{"formula": "Si: silicon with 2 O and 1 Si added, structure cc02be", "xc": "PBEsol", "energy from the start [eV]": -0.53}
{"formula": "HfO2: monoclinic HfO2 with 3 C and 1 Ti added, and 1 Hf and 1 O removed, in charge state +2, structure 7afe04", "xc": "PBEsol", "energy from the start [eV]": -2.27}